{"compound": "BaZrO3 (perovskite, 8 f.u. cell, 1 In in place of Zr, 1 F in place of O)", "system": "lowest arrangement found, stress-free, space group Pm, pseudocubic axes a ≤ b ≤ c", "method": "r2SCAN+rVV10", "remark": "not checked against measurements; the cell is polar, so this may be a frozen ferroelectric's response; its symmetry isn't settled; includes local shifts around the defects", "polarization estimated from nominal ionic charges [μC/cm2]": 1.7}
{"compound": "rutile TiO2 with 2 In for Ti and 1 O vacancy in 24 formula units", "system": "lowest arrangement found, stress-free, space group P1, the ideal rutile cell's axes a ≤ b", "method": "GGA-PBEsol", "remark": "not checked against measurements; the rutile cell can't hold a distortion that may lower it; the cell is polar, so this may be a frozen ferroelectric's response; undoped rutile TiO2 comes out much too soft; includes local shifts around the defects", "polarization estimated from nominal ionic charges [μC/cm2]": 3.0}
{"compound": "PbTiO3 perovskite", "system": "(110) film at 0% biaxial strain, space group P1, pseudocubic axes a ≤ b", "method": "GGA-PBEsol", "remark": "not checked against measurements; the cell is polar, so this may be a frozen ferroelectric's response", "polarization estimated from nominal ionic charges [μC/cm2]": 53.2}
{"compound": "perovskite CaTiO3 with 1 Bi for Ca and 1 Na for Ca in 8 formula units", "system": "lowest arrangement found, stress-free, space group Pm, pseudocubic axes a ≤ b ≤ c", "method": "DFT-LDA", "remark": "not checked against measurements; the perovskite cell's tilts and polarity may come from its cation order; the cell is polar, so this may be a frozen ferroelectric's response; includes local shifts around the defects", "polarization estimated from nominal ionic charges [μC/cm2]": 8.9}
{"compound": "beryllium- and antimony-doped TiO2 anatase (1 Be and 2 Sb in place of titanium in 16 formula units)", "system": "lowest arrangement found, stress-free, space group P1, the ideal anatase cell's axes a ≤ b", "method": "r2SCAN+rVV10", "remark": "not checked against measurements; the cell is polar, so this may be a frozen ferroelectric's response; includes local shifts around the defects", "polarization estimated from nominal ionic charges [μC/cm2]": 7.9}
{"compound": "SrTiO3/SrHfO3 superlattice (perovskite structure, (001) orientation)", "system": "2 and 2 cation planes in turn, stress-free, space group Pmc21, pseudocubic axes a ≤ b", "method": "DFT-LDA", "remark": "not checked against measurements; the cell is polar, so this may be a frozen ferroelectric's response; omits the quantum motion that keeps real SrTiO3 non-polar", "polarization estimated from nominal ionic charges [μC/cm2]": 11.7}